Simulation summary

crystal, symmetry, method, result
CsLi2(OH)3, "P2_1/m, no. 11", r2SCAN meta-GGA, rms displacement of Cs along the a axis at 298 K 0.141 angstrom; square root of the b-axis mean-square displacement of Cs at 298 K 0.123 angstrom; rms displacement of Cs along c at 298 K 0.140 angstrom; rms displacement of Li along the a axis at 298 K 0.138 angstrom; square root of the b-axis mean-square displacement of Li at 298 K 0.117 angstrom; rms displacement of Li along c at 298 K 0.141 angstrom
Ba3HfF10, "Cmcm, no. 63", r2SCAN meta-GGA, rms displacement of Ba along the a axis at 298 K 0.094 angstrom; square root of the b-axis mean-square displacement of Ba at 298 K 0.095 angstrom; rms displacement of Ba along c at 298 K 0.108 angstrom; rms displacement of Hf along the a axis at 298 K 0.077 angstrom; square root of the b-axis mean-square displacement of Hf at 298 K 0.082 angstrom; rms displacement of Hf along c at 298 K 0.076 angstrom
Na2Zn(SeO4)2·2H2O, P-1, r2SCAN meta-GGA, rms displacement of Na along the a axis at 298 K 0.129 angstrom; square root of the b-axis mean-square displacement of Na at 298 K 0.135 angstrom; rms displacement of Na along c at 298 K 0.163 angstrom; rms displacement of Zn along the a axis at 298 K 0.107 angstrom; square root of the b-axis mean-square displacement of Zn at 298 K 0.109 angstrom; rms displacement of Zn along c at 298 K 0.099 angstrom
SrCaGa2N2, "P4mm, no. 99", r2SCAN meta-GGA, rms displacement of Sr along c at 298 K 0.079 angstrom; rms thermal displacement of Sr atoms normal to the c axis at 298 K 0.078 angstrom; rms displacement of Ca along c at 298 K 0.089 angstrom; rms thermal displacement of Ca atoms normal to the c axis at 298 K 0.093 angstrom; rms displacement of Ga along c at 298 K 0.072 angstrom; rms thermal displacement of Ga atoms normal to the c axis at 298 K 0.118 angstrom
CoSn2O5, "Cmcm, no. 63", r2SCAN+U, rms displacement of O along the a axis at 298 K 0.105 angstrom; square root of the b-axis mean-square displacement of O at 298 K 0.076 angstrom; rms displacement of O along c at 298 K 0.078 angstrom
Na2BSO4F3, "P-1, no. 2", r2SCAN meta-GGA, rms displacement of Na along the a axis at 298 K 0.146 angstrom; square root of the b-axis mean-square displacement of Na at 298 K 0.140 angstrom; rms displacement of Na along c at 298 K 0.143 angstrom; rms displacement of B along the a axis at 298 K 0.111 angstrom; square root of the b-axis mean-square displacement of B at 298 K 0.118 angstrom; rms displacement of B along c at 298 K 0.110 angstrom
CsPO2S, P-1, r2SCAN+rVV10, rms displacement of Cs along the a axis at 298 K 0.171 angstrom; square root of the b-axis mean-square displacement of Cs at 298 K 0.180 angstrom; rms displacement of Cs along c at 298 K 0.180 angstrom; rms displacement of P along the a axis at 298 K 0.140 angstrom; square root of the b-axis mean-square displacement of P at 298 K 0.139 angstrom; rms displacement of P along c at 298 K 0.139 angstrom
Zn2GaV3O8, R-3, r2SCAN+U, rms displacement of O along c at 298 K 0.068 angstrom; rms thermal displacement of O atoms normal to the c axis at 298 K 0.068 angstrom